Computed values

crystal & symmetry & system & functional & min. optical phonon freq. at Γ (imag. as negative) [cm-1] \\
\hline
WMnFeAl & F-43m & -1% biaxial strain in the (001) plane & DFT-r2SCAN & 194.9 \\
scheelite LuNbO4 & I41/a & - & SevenNet-l3i5 (machine-learned potential) & 97.80 \\
SrCaTi2SnO8 & Cm, monoclinic & - & MACE-MPA-0 (machine-learned potential) & -88.58 \\
hexagonal-diamond Ge & - & [1-100] axis strained by +2%, remaining dimensions unchanged & Tersoff (force field) & 108.5 \\